Formula  Space group  Theory  Remark  Energy relative to the P4/ncc structure [meV/atom]
α-WO$_{3}$  P4/nmm  DFT (PBE)  doubtful: it includes the strain energy of another functional's geometry  -0.560